compound	symmetry	case	functional	remark	highest phonon wavenumber at q = 0 (without LO–TO splitting) [1/cm]
Rh<sub>4</sub>Cr	I4/m	ε_[100] = -0.5%, uniaxial	PBEsol	without LO-TO splitting	236
MgCa<sub>3</sub>O<sub>4</sub>	Cmmm	ε_[001] = +1.6%, uniaxial	r²SCAN+D3(BJ)	without LO-TO splitting	540
CuRh<sub>2</sub>Hf	P4/mmm	-	HSE06	without LO-TO splitting	217
orthorhombic BaCaMo₄O₈	Amm2	uniaxial [001] strain of +2.4%	r2SCAN	without LO-TO splitting	608
PtMgZnSb	F-43m	-	PBEsol	without LO-TO splitting	212
Sn<sub>2</sub>Ru<sub>2</sub>LaCa	P4mm	-	r2SCAN	without LO-TO splitting	216
HfTiAu	P4/nmm	-	HSE06	without LO-TO splitting	313
WMo3Se4Te4	P3m1	+1.12% shear strain between [1-100] and [11-20]	SevenNet-l3i5+D3(BJ) (machine-learned potential)	without LO-TO splitting	327
ZnCd<sub>2</sub>MgSe<sub>4</sub>	P-42m	-	r2SCAN	without LO-TO splitting	284
AgSrBa<sub>2</sub>	P4/mmm	-	PBEsol	without LO-TO splitting	90
InGeCrF<sub>6</sub>	P3	ε_[11-20] = +1.5%, uniaxial	rVV10	without LO-TO splitting	533
CuHfGe	P6<sub>3</sub>/mmc	-	PET-OMat-S (machine-learned potential)	without LO-TO splitting	278